DFT results

With transition-state theory on rev-vdW-DF2//r2SCAN+rVV10 (no better than guessing on published processes), we obtain for the initial uptake of PCl3 with no inhibitor on bare Si(100), with buckled dimers (p(2×2)) versus amorphous Si2N2O with 1.7 NH2, 3.4 OH and 3.4 NH per nm² (precursor at 10 Pa) (remark: this method missed its lab check on sticking probabilities; first steps on ideal surfaces, not a film's selectivity; one patch of a glass that a learned potential made; the slab has a lower form; this approach missed its lab check on selectivity; uptake on Si2N2O may be too high; uptake on bare Si may be too high) a log₁₀ of the uptake rate on bare Si relative to that on Si₂N₂O (T = 400 °C) of 8.7, a log₁₀ of the uptake rate on bare Si relative to that on Si₂N₂O (T = 500 °C) of 8.2 and a log₁₀ of the uptake rate on bare Si relative to that on Si₂N₂O (T = 600 °C) of 7.6.